Crystal  Space group  Theory  Remark  Result  experiment
ZnAl14Si  No. 38  r²SCAN  -  intraband plasma frequency 8.92 eV; RMS Fermi velocity 11.7 ×10⁵ m/s; ρλ 7.75 ×10⁻¹⁶ Ω m²; ωp,min 8.64 eV; maximum plasma frequency 9.45 eV; ρλ along the most favorable axis 7.42 ×10⁻¹⁶ Ω m²  -
ordered inverse spinel dimagnesium titanate  -  r²SCAN shifted to the HSE06 gap  -  refractive index at 589 nm (E ⊥ c) 1.97; c-axis refractive index at 589 nm 1.96  Mg2TiO4 (cubic, Fd-3m): refractive index = 1.959 (at 589 nm)
HgAt3  No. 5  r²SCAN+rVV10  -  E_f -0.15 eV atom⁻¹  -
RbAg2PO4  No. 121  r²SCAN  -  principal component of the electric field gradient at the phosphorus site 0.045 ×10²¹ V/m²; EFG asymmetry parameter η at the P site 0.00; principal component of the electric field gradient at the oxygen site 8.19 ×10²¹ V/m²; EFG asymmetry parameter η at the O site 0.68; O quadrupolar coupling constant CQ (absolute value) 5.07 MHz; frequency of the uppermost O NQR line 1.41 MHz  -
LaNiRhSbAs  No. 129  r²SCAN  -  CIELAB lightness L* 75; a* value 2; CIELAB b* 1; chroma (C*ab) 2  -
Rh2NbGa  No. 139  r²SCAN  -  interband part of Im ε(ω) at a photon energy of 3 eV 26; interband part of Im ε(ω) at a photon energy of 5 eV 12  -
LaCu4Au8  No. 139  r²SCAN  metallic, and in good metals electrons carry most of the heat  B/G 4.40; longitudinal speed of sound 3.42 km/s; transverse speed of sound 1.43 km/s; Debye velocity 1.62 km/s; Debye temperature 187 K; amorphous limit of the lattice thermal conductivity 0.53 W/m-K  -
Ba3VO5  I4/mcm  r²SCAN+U  -  B/G 2.20; longitudinal speed of sound 4.65 km/s; transverse speed of sound 2.48 km/s; Debye velocity 2.77 km/s; Debye temperature 318 K; amorphous limit of the lattice thermal conductivity 0.79 W/m-K  -
Mg5InGa  No. 15  r²SCAN  -  density of states at the Fermi level 0.33 per eV per atom  -
C8H14N2O7S2  No. 13  r²SCAN+rVV10  -  V/N 10.0 A^3/atom  -
CsK2AgO  No. 123  r²SCAN+rVV10 shifted to the HSE06 gap  -  calculated absorption onset relative to the band gap 0.50 eV; photon energy at which the direct absorption coefficient reaches 10 μm⁻¹ 2.83 eV; optical absorption coefficient for vertical transitions at a wavelength of 589 nm 6.6 per μm; maximum theoretical PV efficiency for a 0.5-micrometer-thick absorber (direct absorption only) 21.3 %  -
Ca8IrPt2  Cm  r²SCAN  -  Ir 5d orbital occupancy per atom 8.9; barycentre of the filled part of the Ir 5d band referenced to the Fermi energy -1.92 eV; Pt 5d orbital occupancy per atom 9.5; barycentre of the filled part of the Pt 5d band referenced to the Fermi energy -2.98 eV  -